First-principles data

| compound | symmetry | case | theory | remark | result |
|---|---|---|---|---|---|
| amorphous oxide of In and Zn in the atomic ratio 1:2 | - | In atom (with a share of the trapped electrons; neighbours O at 2.10, 2.15 and 2.34 Å; nearest metal In at 2.91 Å; 3.73 Å from the defect) at interstitial H (charge -1; as a hydroxyl; nearest metals Zn at 2.4 Å, In at 2.5 Å, Zn at 2.6 Å, In at 2.7 Å and Zn at 2.7 Å) | r2SCAN ΔSCF | not checked against measurements; a learned potential made the glass; it may ionize in a larger cell; metals trap two of the electrons, and in HSE06 such forms are almost never as stable as charge +1; without the cell's charged background, about 0.2 eV higher per unit of positive charge | ΔBE(In 3d) relative to the In mean in the defect-free film -0.26 eV |
| amorphous oxide of In and Zn in the atomic ratio 5:1 | - | In atom (neighbours O at 2.14, 2.15, 2.19, 2.20, 2.25 and 2.32 Å; nearest metal In at 3.27 Å; 2.37 Å from the defect) at interstitial H (charge +1; as a hydroxyl; nearest metals Zn at 2.3 Å, In at 2.4 Å, In at 2.4 Å, In at 2.6 Å and In at 3.7 Å) | LAK ΔSCF on r2SCAN geometries | not checked against measurements; a learned potential made the glass; without the cell's charged background, about 0.2 eV higher per unit of positive charge | ΔBE(In 3d) relative to the In mean in the defect-free film 0.10 eV |
| amorphous oxide of In and Ga in the atomic ratio 1:2 | - | In atom (with a share of the trapped electrons; neighbours O at 2.17, 2.29, 2.31 and 2.34 Å; nearest metal Ga at 2.60 Å; 3.25 Å from the defect) at interstitial H (charge -1; as a hydroxyl; nearest metals Ga at 2.4 Å, Ga at 2.5 Å, Ga at 2.6 Å, Ga at 2.6 Å and In at 2.8 Å) | LAK ΔSCF on r2SCAN geometries | not checked against measurements; a learned potential made the glass; metals trap two of the electrons, and in HSE06 such forms are almost never as stable as charge +1; includes a lasting rearrangement of the glass; without the cell's charged background, about 0.2 eV higher per unit of positive charge | ΔBE(In 3d) relative to the In mean in the defect-free film -0.22 eV |
| amorphous oxide of In and Ga in the atomic ratio 1:5 | - | In atom (with a share of the trapped electrons; neighbours O at 2.16, 2.19, 2.48 and 2.56 Å; nearest metal Ga at 2.61 Å; 1.82 Å from the defect) at an O vacancy with one H 3.2 Å away (charge -1; as H on metal; the missing O was bonded to 3 Ga; the metals nearest to the vacant site are Ga at 1.6 Å, In at 1.8 Å, Ga at 2.1 Å, Ga at 3.1 Å and Ga at 3.4 Å) | HSE06 ΔSCF on r2SCAN geometries | not checked against measurements; a learned potential made the glass; metals trap two of the electrons, and in HSE06 such forms are almost never as stable as charge +1; without the cell's charged background, about 0.2 eV higher per unit of positive charge | ΔBE(In 3d) relative to the In mean in the defect-free film -0.66 eV |
| amorphous In-Ga-Zn-O (In:Ga:Zn = 1:2:1) | - | In atom (with a share of the trapped electrons; neighbours O at 2.08, 2.19, 2.31 and 2.38 Å; nearest metal Ga at 2.71 Å; 3.11 Å from the defect) at an O vacancy holding one H (charge -1; as H on metal; the missing O was bonded to 1 In and 2 Ga; nearest metals Ga at 1.9 Å, In at 2.0 Å, Ga at 2.5 Å, Zn at 2.7 Å and In at 3.1 Å) | r2SCAN ΔSCF | not checked against measurements; a learned potential made the glass; metals trap two of the electrons, and in HSE06 such forms are almost never as stable as charge +1; includes a lasting rearrangement of the glass; without the cell's charged background, about 0.2 eV higher per unit of positive charge | ΔBE(In 3d) relative to the In mean in the defect-free film -0.30 eV |
| amorphous In-Ga-Zn-O (In:Ga:Zn = 1:3:2) | - | In atom (with a share of the trapped electrons; neighbours O at 2.13, 2.17 and 2.17 Å; nearest metal In at 2.90 Å; 3.88 Å from the defect) at interstitial H (charge -1; as a hydroxyl; nearest metals Zn at 2.6 Å, Zn at 2.7 Å, Ga at 2.7 Å, In at 2.8 Å and Ga at 2.9 Å) | HSE06 ΔSCF on r2SCAN geometries | not checked against measurements; a learned potential made the glass; metals trap two of the electrons, and in HSE06 such forms are almost never as stable as charge +1; without the cell's charged background, about 0.2 eV higher per unit of positive charge | ΔBE(In 3d) relative to the In mean in the defect-free film -0.28 eV |
| amorphous In-Ga-Zn-O (In:Ga:Zn = 4:1:1) | - | In atom (with a share of the trapped electrons; neighbours O at 2.12, 2.32, 2.41, 2.41, 2.53 and 2.64 Å; nearest metal In at 2.87 Å; 2.83 Å from the defect) at interstitial H (charge -1; as a hydroxyl; nearest metals In at 2.5 Å, In at 2.5 Å, Zn at 2.5 Å, In at 2.8 Å and In at 3.0 Å) | LAK ΔSCF on r2SCAN geometries | not checked against measurements; a learned potential made the glass; metals trap two of the electrons, and in HSE06 such forms are almost never as stable as charge +1; includes a lasting rearrangement of the glass; without the cell's charged background, about 0.2 eV higher per unit of positive charge | ΔBE(In 3d) relative to the In mean in the defect-free film 0.12 eV |
| amorphous In-Ga-Zn-O (In:Ga:Zn = 4:2:3) | - | In atom (neighbours O at 2.09, 2.19, 2.20 and 2.30 Å; H at 1.76 Å; nearest metal Ga at 3.18 Å; 1.76 Å from the defect) at an O vacancy holding one H (charge -1; as H on metal; the missing O was bonded to 1 In, 1 Ga and 2 Zn; nearest metals Ga at 1.7 Å, Zn at 1.9 Å, Zn at 1.9 Å, In at 2.6 Å and Ga at 3.2 Å) | LAK ΔSCF on r2SCAN geometries | not checked against measurements; a learned potential made the glass; metals trap two of the electrons, and in HSE06 such forms are almost never as stable as charge +1; without the cell's charged background, about 0.2 eV higher per unit of positive charge | ΔBE(In 3d) relative to the In mean in the defect-free film 0.08 eV |
| amorphous oxide of In and Zn in the atomic ratio 1:3 | - | In atom (with a share of the trapped electrons; neighbours O at 2.13, 2.16 and 2.18 Å; nearest metal Zn at 2.53 Å; 2.2 Å from the defect) at an O vacancy holding one H (charge -1; as H on metal; the missing O was bonded to 2 In and 2 Zn; nearest metals Zn at 2.1 Å, In at 2.2 Å, In at 2.3 Å, Zn at 2.8 Å and Zn at 3.0 Å) | HSE06 ΔSCF on r2SCAN geometries | not checked against measurements; a learned potential made the glass; it may ionize in a larger cell; metals trap two of the electrons, and in HSE06 such forms are almost never as stable as charge +1; without the cell's charged background, about 0.2 eV higher per unit of positive charge | ΔBE(In 3d) relative to the In mean in the defect-free film -0.44 eV |
| amorphous InGaZnO<sub>4</sub> generated with a cooling rate of 270 K/ps | - | metal atom (of those within 4 Å) whose 1s level changes most at an O vacancy (charge +2) | LAK ΔSCF on r2SCAN geometries | not checked against measurements; a learned potential made the glass; without the cell's charged background, about 0.2 eV higher per unit of positive charge; some sites aren't minima in HSE06; some sites include a lasting rearrangement of the glass | site-averaged In 3d CLS (14 In sites, site BE minus mean In BE in the defect-free film) 0.41 eV; min. ΔBE(In 3d) (14 In sites, vs. mean In BE of the defect-free film) 0.04 eV; In 3d core-level binding energy shift relative to the In average in the defect-free film (maximum over 14 sites where the atom is In) 0.83 eV; ΔE<sub>B</sub>(In 3d) relative to the In average in the defect-free film (mean of the 8 sites coordinated to 5 O) 0.31 eV |
| wurtzite GaN | P63mc | In on Ga's site next to interstitial Ga, charge +3, atom: In with 4 N at 2.09 to 2.19 Å, part of the defect | HSE06 ΔSCF on r2SCAN geometries | such values missed their lab check, which had only other elements | In 3d core-level binding energy shift relative to substitutional In on the Ga site in charge state 0 1.29 eV |
| β-Ga<sub>2</sub>O<sub>3</sub> | No. 12 | pair made of substitutional In on the Ga site and substitutional Si on the Ga site, charge +1, on the Ga site with 6 O at 1.94 to 2.07 Å and the Ga site with 4 O at 1.84 to 1.87 Å, atom: In with 6 O at 2.08 to 2.19 Å, part of the defect | r2SCAN ΔSCF | such values missed their lab check, which had only other elements | In 3d core-level binding energy shift relative to substitutional In on the Ga site in charge state 0 0.50 eV; initial-state component of the In 3d XPS chemical shift, referenced to indium substituting for gallium in the 0 charge state 0.49 eV; final-state component of the In 3d CLS (vs. In_Ga with q = 0) 0.01 eV |
| amorphous oxide of In and Zn in the atomic ratio 2:1 | - | In atom (with a share of the trapped electrons; neighbours O at 2.11, 2.16, 2.23 and 2.54 Å; nearest metal In at 2.87 Å; 1.7 Å from the defect) at an O vacancy (charge 0; the missing O was bonded to 3 In; nearest metals In at 1.7 Å, In at 2.1 Å, In at 3.4 Å, In at 3.6 Å and In at 3.8 Å) | LAK ΔSCF on r2SCAN geometries | not checked against measurements; a learned potential made the glass; it may ionize in a larger cell | ΔBE(In 3d) relative to the In mean in the defect-free film -0.54 eV |
| amorphous In-Ga oxide (In:Ga = 2:1) | - | metal atom (of those within 4 Å) whose 1s level changes most at an O vacancy (charge +2) | r2SCAN ΔSCF | not checked against measurements; a learned potential made the glass; without the cell's charged background, about 0.2 eV higher per unit of positive charge; some sites include a lasting rearrangement of the glass | site-averaged In 3d CLS (21 In sites, site BE minus mean In BE in the defect-free film) 0.26 eV; min. ΔBE(In 3d) (21 In sites, vs. mean In BE of the defect-free film) -0.62 eV; In 3d core-level binding energy shift relative to the In average in the defect-free film (maximum over 21 sites where the atom is In) 0.74 eV; ΔE<sub>B</sub>(In 3d) relative to the In average in the defect-free film (mean of the 4 sites coordinated to 4 O) 0.56 eV; ΔE<sub>B</sub>(In 3d) relative to the In average in the defect-free film (mean of the 12 sites coordinated to 5 O) 0.33 eV; ΔE<sub>B</sub>(In 3d) relative to the In average in the defect-free film (mean of the 5 sites coordinated to 6 O) -0.15 eV |
| amorphous HfO2 on amorphous InGaZnO4 | - | In atom (bonded to 4 O at 2.03 to 2.12 Å; 4.8 Å from the defect's centre; 5.6 Å into the amorphous InGaZnO4 from the other interface) at an O vacancy with added 2 H (charge +4; 5.5 Å into the amorphous InGaZnO4 from the interface) in a stack | r2SCAN ΔSCF on HSE06 geometries | atoms' shifts narrowly missed their lab check; one small model of the interface; includes a wider rearrangement of the stack; atoms move off their sites; the passivant doesn't stay bonded at the defect | In 3d core-level shift with respect to the mean binding energy in the interior of a-InGaZnO<sub>4</sub> without the defect 0.98 eV |
| non-crystalline HfO<sub>2</sub> layer over a non-crystalline In<sub>2</sub>O<sub>3</sub> underlayer | - | In atom (bonded to 5 O at 2.06 to 2.19 Å; 3.3 Å from the defect's centre; 1.3 Å into the amorphous In2O3 from the interface) at an O vacancy with 2 La in place of 2 Hf beside it (charge 0; 1.6 Å into the amorphous HfO2 from the interface) in a stack | HSE06 ΔSCF | atoms' shifts narrowly missed their lab check; one small model of the interface; includes a wider rearrangement of the stack | In 3d core-level shift with respect to the mean binding energy in the interior of a-In<sub>2</sub>O<sub>3</sub> without the defect 0.32 eV |
| In<sub>2</sub>O<sub>3</sub> in the amorphous phase | - | In atom (with a share of the trapped electrons; neighbours O at 2.15, 2.20, 2.21 and 2.29 Å; nearest metal In at 2.78 Å; 3.07 Å from the defect) at interstitial H (charge -1; as a hydroxyl; nearest metals In at 2.5 Å, In at 2.6 Å, In at 2.7 Å, In at 2.9 Å and In at 3.0 Å) | r2SCAN ΔSCF | not checked against measurements; a learned potential made the glass; it may ionize in a larger cell; metals trap two of the electrons, and in HSE06 such forms are almost never as stable as charge +1; without the cell's charged background, about 0.2 eV higher per unit of positive charge | ΔBE(In 3d) relative to the In mean in the defect-free film -0.27 eV |
| Al2O3 on cation-terminated In0.5Ga0.5As(001) | - | In atom (bonded to 2 O at 2.15 to 2.21 Å and 2 As at 2.58 to 2.61 Å; 3.1 Å from the defect's centre; 0.6 Å into the In0.5Ga0.5As from the interface) at an O vacancy (charge +2; at the interface) in a stack | r2SCAN ΔSCF on HSE06 geometries | atoms' shifts narrowly missed their lab check; one small model of the interface; the alloy is an ordered stand-in | ΔE<sub>B</sub>(In 3d) with respect to the mean E<sub>B</sub> inside the In<sub>0.5</sub>Ga<sub>0.5</sub>As without the defect 0.97 eV |
| CuAu-I ordered InGaAs2 | P-4m2 | Pd on Ga's site, In and Ga in alternate (001) planes (the real alloy is mostly random), charge +1, atom: In with 4 As at 2.63 to 2.67 Å, 4.0 Å from the defect | r2SCAN ΔSCF | such values missed their lab check, which had only other elements; one k-point can split like atoms by about 0.3 eV; less sure, as charge may have moved towards the hole | ΔBE(In 3d) vs. defect-free bulk 0.11 eV; final-state relaxation contribution to the In 3d BE shift from the perfect-lattice value -0.07 eV |
| zincblende InP | No. 216 | substitutional Na on the In site, charge -2, atom: In with 4 P at 2.50 to 2.58 Å, 4.2 Å from the defect | r2SCAN ΔSCF | such values missed their lab check, which had only other elements; one k-point can split like atoms by about 0.3 eV | ΔBE(In 3d) vs. defect-free bulk -0.58 eV; initial-state component of the indium 3d XPS chemical shift, referenced to the defect-free host -0.58 eV; final-state relaxation contribution to the In 3d BE shift from the perfect-lattice value 0.00 eV |
| amorphous In-Ga-Zn-O (In:Ga:Zn = 5:1:3) | - | In atom (neighbours O at 2.14, 2.21, 2.21, 2.22, 2.22 and 2.46 Å; nearest metal Zn at 3.05 Å), defect-free, quenched sample 5 | LAK ΔSCF on r2SCAN geometries | not checked against measurements; a learned potential made the glass | ΔBE(In 3d) relative to the In mean in the defect-free film 0.16 eV |
| amorphous In-Ga-Zn-O (In:Ga:Zn = 1:4:1) | - | In atom (with a share of the trapped electrons; neighbours O at 2.20, 2.22, 2.26, 2.30 and 2.43 Å; nearest metal Ga at 2.76 Å; 2.92 Å from the defect) at interstitial H (charge -1; as a hydroxyl; nearest metals Ga at 2.4 Å, Zn at 2.4 Å, Ga at 2.5 Å, Ga at 2.5 Å and In at 2.8 Å) | r2SCAN ΔSCF | not checked against measurements; a learned potential made the glass; metals trap two of the electrons, and in HSE06 such forms are almost never as stable as charge +1; without the cell's charged background, about 0.2 eV higher per unit of positive charge | ΔBE(In 3d) relative to the In mean in the defect-free film -0.35 eV |
| amorphous In-Ga oxide (In:Ga = 3:1) | - | In atom (with a share of the trapped electrons; neighbours O at 2.14, 2.19, 2.22 and 2.32 Å; nearest metal In at 2.96 Å; 2.68 Å from the defect) at interstitial H (charge -1; as a hydroxyl; nearest metals Ga at 2.4 Å, In at 2.6 Å, In at 2.7 Å, In at 2.8 Å and In at 2.9 Å) | r2SCAN ΔSCF | not checked against measurements; a learned potential made the glass; metals trap two of the electrons, and in HSE06 such forms are almost never as stable as charge +1; includes a lasting rearrangement of the glass; without the cell's charged background, about 0.2 eV higher per unit of positive charge | ΔBE(In 3d) relative to the In mean in the defect-free film -0.26 eV |
| amorphous In-Ga-Zn-O (In:Ga:Zn = 1:1:4) | - | random atom, defect-free | LAK ΔSCF on r2SCAN geometries | not checked against measurements; a learned potential made the glass | In 3d core-level shift (CLS) from the mean In 3d BE of the defect-free film, maximum across 12 sites 0.39 eV; 1-standard-deviation spread of the In 3d XPS chemical shift over 12 sites 0.22 eV; ΔE<sub>B</sub>(In 3d) relative to the In average in the defect-free film (mean of the 9 sites coordinated to 5 O) -0.03 eV; ΔE<sub>B</sub>(In 3d) relative to the In average in the defect-free film (mean of the 3 sites coordinated to 6 O) -0.09 eV; mean O 1s binding energy of 48 sites minus that of all O atoms in the defect-free film -0.03 eV; O 1s core-level binding energy shift relative to the O average in the defect-free film (minimum over 48 sites) -0.66 eV |